Computed values

formula; space group; case; method; remark; result
Al₄CdP₄Se; No. 160; P_{Al}× (site 1 of 4), 40-atom supercell; HSE06 hybrid DFT; doubtful; calculated max. energy gap near E_F 0.491 eV
tantalum titanium phosphide (Ta₃TiP₄); No. 5; -; SOGGA; doubtful: it includes the strain energy of another functional's geometry; E_form -1.06 eV/atom
bismuth sulfide (Bi₂S₃); No. 2; V_{S}× (5-fold site), 30-atom host supercell, S-rich regime; HSE06 hybrid DFT; doubtful: it includes the strain energy of another functional's geometry; energy of formation 1.94 eV
ZrPd14Au; P4/mmm; neutral Pd vacancy (site 3 of 5), 32-atom cell, from the pure elements; HSE06 hybrid DFT; doubtful: it includes the strain energy of another functional's geometry; energy of formation 1.59 eV
strontium calcium iodide (Sr₂CaI₆); No. 12; freestanding sheet, 1-layer; HISS; -; calculated lowest direct band-gap energy E_dir 5.704 eV
copper tin telluride (Cu₂SnTe₃); No. 44; (100) face, 8.6 Å thick; HSE06 hybrid DFT; -; density of electronic states g(E) within roughly 0.2 eV on either side of the Fermi level 0.313 states/eV per atom
ZrAu intermetallic; No. 129; -; r2SCAN+SOC; -; "density of electronic states g(E) within roughly 0.2 eV on either side of the Fermi level 0.512 states/eV per atom; avg. Fermi velocity v_F 4.957 10⁵ m/s"
La₂AgAl₇ intermetallic; No. 115; Sn_{Al} (site 2 of 5), 1/28 substitution; r2SCAN+D3(BJ)-ATM+SOC; doubtful: it includes the strain energy of another functional's geometry; substitution energy E_sub 0.51 eV